Simulation summary

We ran DFT (r2SCAN) on Mn4NiCu5 (P3m1) (remark: not the ground state; doubtful) and found that its net magnetic moment μ is 1.59 μ_B/atom. We ran DFT (r2SCAN) on CaTaN2 (I41/amd) and found that its electronic density of states near the Fermi level (within about 0.2 eV) is 0.308 states/eV per atom. When MgCoCuZn (Pmmm) (cell parameters taken from MgRhCuZn) is calculated with AM05, the net magnetic moment μ is 0.00 μ_B/atom. We ran DFT (LDA) on Mg2CdI6 (C2/m) (under 8 GPa pressure) and found that its electron effective mass m* is 0.36 m_e. We ran r2SCAN+D4 on Cu2InAlO4 (P2/m) (-1% biaxial strain in the (100) plane) and found that its electron effective mass m* is 0.58 m_e. When BaEuCu2Se2F2 (P4mm) is calculated with DFT (r2SCAN), the maximum local spin moment is 6.565 μB. When CsReCl6 (R-3m) (at 3 GPa) is calculated with PBEsol+SOC, the electronic density of states near the Fermi level (within about 0.2 eV) is 0.532 states/eV per atom, the maximum local spin moment is 1.339 μB and the largest absolute orbital contribution to an atom's magnetic moment is 0.211 μB. We ran HSE06+D3 on C6H5BrN2 (P-1) (under 4 GPa pressure) (remark: doubtful) and found that its directionally averaged hole effective mass (harmonic mean) is 5.172 m_e. When MnFe2In (P4/mmm) is calculated with DFT (LDA), the E_form is 0.28 eV per atom. We ran LAK on Ta2W4Mo (R-3m) (remark: doubtful: it includes the strain energy of another functional's geometry) and found that its E_form is -0.11 eV per atom. When half-Heusler ErNiSb (biaxially strained by -1% in the (110) plane) is calculated with MACE-MPA-0 (machine-learned potential), the strain energy is 2.680 meV per atom and the average of the two in-plane principal stresses (tension taken as positive) is -2.068 GPa. When CsKPdSe2 (Imm2) is calculated with SCAN, the directionally averaged hole effective mass (harmonic mean) is 1.075 m_e. We ran DFT-PBEsol on MgInSnSb (P4mm) (remark: doubtful) and found that its electronic density of states near the Fermi level (within about 0.2 eV) is 0.430 states/eV per atom and its Fermi-surface average of vF is 9.349 10⁵ m/s. When DyFe3B2 (P6/mmm) is calculated with DFT-PBEsol, the volume is 10.6 Å³/atom. When Sn5C2Ge3 (R3m) is calculated with WC, the electronic density of states near the Fermi level (within about 0.2 eV) is 0.167 states/eV per atom. When vacancy-ordered double perovskite Rb2PtCl6 (Fm-3m) (+1% biaxial strain in the (001) plane) is calculated with hybrid DFT (HSE06) (remark: doubtful: the result may have an error that comes from the set-up or the analysis), the electron effective mass m* is 0.72 m_e. When Ni3Ag2Al (C2/m) is calculated with DFT (LDA), the electronic density of states near the Fermi level (within about 0.2 eV) is 0.496 states/eV per atom. When GaAlBSb3 (Cm) is calculated with DFT-PBEsol (remark: doubtful: two programs disagree under PBEsol; without LO-TO splitting), the ω_max(Γ) is 540 cm⁻¹. We ran SevenNet-l3i5 (machine-learned potential) on V3CrN4 (R-3m) and found that its softest optical mode frequency at q = 0 (negative if unstable) is -115.6 cm⁻¹. We ran DFT-PBEsol on Ca2TiSnO6 (Fm-3m) and found that its calculated minimum direct band gap is 3.237 eV. When C34H44 (P-1) (under 1 GPa pressure) is calculated with r2SCAN+D3(BJ), the calculated minimum direct band gap is 1.547 eV. When Ca2Rh2Zn (Immm) is calculated with DFT-PBEsol, the bulk modulus B0 is 83 GPa. We ran PBEsol+DMFT on Sr2TiRuO6 (I4/mmm) and found that its long-time d-shell moment in the paramagnet (maximum over sites) is 1.526 μB and its highest instantaneous on-site magnetic moment of the d electrons is 1.978 μB. We ran r2SCAN+SOC on Zr2Ti2Ru3N7 (R3m) and found that its electronic density of states near the Fermi level (within about 0.4 eV) is 0.282 states/eV per atom. We ran rev-vdW-DF2 on Ga2TeSe (P63mc) and found that its E_form is -0.42 eV per atom. We ran DFT-PBEsol on MgHf2B6 (P6/mmm) (on the lattice of MgNb2B6) and found that its calculated energy band gap is 0.00 eV. When SrV2MoO8 (C2/m) (-2.25% biaxial strain in the (010) plane, other dimensions held) is calculated with DFT-PBEsol (remark: doubtful), the strain energy is 7.638 meV per atom and the average of the two in-plane principal stresses (tension taken as positive) is -3.582 GPa. When Rh5CoAl6 (Cmmm) is calculated with DFT (r2SCAN), the electronic density of states near the Fermi level (within about 0.4 eV) is 0.328 states/eV per atom, the isotropic shear modulus μ (Hill approximation) is 116.8 GPa, the VRH Young's modulus is 295.8 GPa, the ν_VRH is 0.267, the vL (polycrystal) is 6.824 km s⁻¹ and the transverse wave speed cT in a polycrystalline solid is 3.850 km s⁻¹. We ran SevenNet-0 (machine-learned potential) on NbVPt14 (P-1) (remark: without LO-TO splitting) and found that its ω_max(Γ) is 160 cm⁻¹. When SrCaS2O8 (R-3) (-1.6% axial strain in the [0001] direction) is calculated with hybrid DFT (HSE06), the calculated energy band gap is 8.12 eV. When PtNi3S6 (R3) is calculated with DFT (r2SCAN), the volume is 15.5 Å³/atom. When AuCl3 (gold(III) chloride) (P21/c) (biaxially strained by +3% in the (001) plane) is calculated with DFT (LDA), the directionally averaged hole effective mass (harmonic mean) is 2.091 m_e.